* SrHOI (P63mc), neutral I interstitial, 32-atom cell: DFT-HSE06 largest displacement of a host atom 2.188 Å
* Pb2SnS2Te (P3m1, trigonal), neutral tin-on-lead antisite defect (site 2 of 4), 36-atom cell: DFT-HSE06 (remark: doubtful: the cells may differ in a second way, such as a distortion that only some of them made, so their differences needn't come from the stated change) largest displacement of a host atom 0.210 Å
* In6NP3As2 (Cm), neutral In vacancy (site 1 of 6), 36-atom cell: DFT-r2SCAN largest displacement of a host atom 2.399 Å
* Ba2Mg2Sb3 (P-1, triclinic), neutral hydrogen in an interstitial position, 28-atom cell: DFT-r2SCAN largest displacement of a host atom 0.229 Å